Calculated properties

## AlGa₂As₃ (P3m1)
r²SCAN results
unit cell dimension a: 4.011 Å
length of lattice vector c: 19.63 Å

## Mo₅Nb₄ (I4/mmm)
r²SCAN results
theoretical energy gap: 0.00 eV

## Y2CuAl3 (P3m1)
HSE06 results
theoretical energy gap: 0.00 eV

## TiFe₄Si₃ (P4/mmm), N_{Si} center (site 3 of 3), 1 in 12
MACE-MPA-0 (machine-learned potential) results
energy of substitution: 2.63 eV

## PtBi2 (Pnnm)
vdW-DF-cx results
remark: doubtful: it includes the strain energy of another functional's geometry
enthalpy of formation: -0.13 eV atom⁻¹

## Mg5LaAg4 (P4/mmm), neutral Ag vacancy (site 1 of 2), 40-atom cell, from the pure elements
GGA-PBEsol results
energy of formation: 0.87 eV

## cubic perovskite NbBaO₃, Cs_{Ba} center, 1 in 8
optB86b-vdW results
average DOS within approximately ±0.4 eV of the Fermi level: 0.270 states/eV per atom

## Cu2CdSiTe4 (Fmm2)
GAM results
average electron effective mass: 0.08 m_e

## YLaSeS (R3m)
GGA-PBEsol results
lowest ω_opt(Γ) (< 0 if imaginary): 122.5 1/cm

## FePdTe₂ (P-3m1)
GGA-PBEsol results
average DOS within approximately ±0.4 eV of the Fermi level: 0.932 states/eV per atom
spin polarization ratio near the Fermi energy: -17.63 %
largest on-site spin moment: 0.506 μ_B

## Al₃In₂As₃Sb₂ (Imm2), Sb_{Al}⁰ center (site 3 of 3), 50-atom cell, from the pure elements
GGA-PBEsol results
energy of formation: 1.90 eV

## ZrICl (C2/m), nanosheet, 2 layers
HSE06+D3 results
theoretical energy gap: 1.21 eV